| crystal | space group | functional | σ_abs/V for a small spherical nanoparticle in water at λ = 400–700 nm [μm²/μm³] | σ_abs/V for a small spherical nanoparticle in water at λ = 700–1350 nm [μm²/μm³] |
|---|---|---|---|---|
| Mg6GaAl2 | C2/c | DFT (r2SCAN) | 5.9 | 1.5 |
| Pa4SrO10 | I4/mmm | DFT (r2SCAN) | 1.2 | 12 |
| RhSc3B7 | Cmcm | DFT (r2SCAN) | 13 | 6.7 |
| Al5InSr3Ba2 | P-6m2 | DFT (r2SCAN) | 18 | 6.6 |
| Pt2PdYSi2 | P-3m1 | DFT (r2SCAN) | 24 | 3.4 |
| GaZnAg2Ba | Imm2 | DFT (r2SCAN) | 25 | 4.3 |
| Ir5MgSc4 | P4/mmm | DFT (r2SCAN) | 23 | 4.0 |
| InTi4Se8 | R-3m | r2SCAN+rVV10 | 17 | 7.1 |
| Y5CSe4 | I4/mmm | DFT (r2SCAN) | 19 | 18 |
| Zn6Cu5 | Immm | DFT (r2SCAN) | 25 | 1.1 |
| Sn4BiSe5 | I4 | r2SCAN+rVV10 | 10 | 3.3 |
| In12RuLa4 | Im-3m | DFT (r2SCAN) | 16 | 4.7 |
| Pd6Ca5Ge6 | Im-3m | DFT (r2SCAN) | 18 | 10 |
| Nb3YBa4O12 | Im-3m | DFT (r2SCAN) | 1.2 | 17 |
| IrSrB | Cmce | DFT (r2SCAN) | 17 | 5.9 |
| GaPdRh2Sc4 | R-3m | DFT (r2SCAN) | 21 | 7.7 |
| Ti2InSr3O9 | P-3m1 | DFT (r2SCAN) | 0.35 | 3.1 |
| Ir4SrGe6 | I-42m | DFT (r2SCAN) | 7.4 | 4.5 |
| Mg5ZrRh6 | Cmmm | DFT (r2SCAN) | 19 | 6.6 |
| Pt2LaCaAs2 | P-3m1 | DFT (r2SCAN) | 18 | 6.8 |
| Zn4CoZr5 | P4/mmm | DFT (r2SCAN) | 13 | 4.8 |
| In4Rh2Ru | I4/mmm | DFT (r2SCAN) | 24 | 5.7 |
| La3Ir4Ga2 | C2/m | DFT (r2SCAN) | 14 | 5.0 |
| Ba2Au4Sn3Bi | P-4m2 | DFT (r2SCAN) | 21 | 6.7 |